Computed values

Q: What does r2SCAN give for Bi3CuZr5 (P6_3/mcm)?
A: The ρ is 9.66 g/cc, the energy above the convex hull of competing phases is -67 meV atom⁻¹, the cohesive energy per atom is 4.83 eV atom⁻¹ and the DOS at EF is 0.50 per eV per atom.

Task: estimate the r2SCAN result for V6Zr2Sb9 (P4/nmm).
Answer: ρ 7.44 g/cc, energy above the convex hull of competing phases 56 meV atom⁻¹, cohesive energy per atom 4.01 eV atom⁻¹ and DOS at EF 0.53 per eV per atom

Task: estimate the PBEsol result for SrIn3 (P63/mmc).
Answer: ρ 6.55 g/cc, energy above the convex hull of competing phases 24 meV atom⁻¹ and DOS at EF 0.59 per eV per atom

Q: What does r2SCAN+rVV10 give for AlIn10CdHf4 (P4mm)?
A: The ρ is 9.81 g/cc, the energy above the convex hull of competing phases is 66 meV atom⁻¹, the cohesive energy per atom is 3.83 eV atom⁻¹ and the DOS at EF is 0.26 per eV per atom.

When YSb (Fm-3m) is measured, the density is 5.97 g/cm³ (298 K) and the cohesive energy is 911 kJ/mol, or 4.72 eV per atom (heats of formation).
Q: What does r2SCAN+rVV10 give for CsCl-type YSb (Pm-3m)?
A: The ρ is 6.45 g/cc, the energy above the convex hull of competing phases is 438 meV atom⁻¹, the cohesive energy per atom is 4.54 eV atom⁻¹ and the DOS at EF is 0.52 per eV per atom.

Task: estimate the vdW-DF3-opt2 result for Sn3TeS2 (P-3m1).
Answer: ρ 5.66 g/cc, energy above the convex hull of competing phases 45 meV atom⁻¹ and DOS at EF 0.01 per eV per atom

Q: What does r2SCAN give for RhLiGe (P4/nmm)?
A: The ρ is 6.05 g/cc, the energy above the convex hull of competing phases is -13 meV atom⁻¹, the cohesive energy per atom is 4.24 eV atom⁻¹ and the DOS at EF is 0.20 per eV per atom.

Q: What does r2SCAN give for RbPrB12 (Fm-3m)?
A: The ρ is 3.99 g/cc, the energy above the convex hull of competing phases is -78 meV atom⁻¹ and the DOS at EF is 0.05 per eV per atom.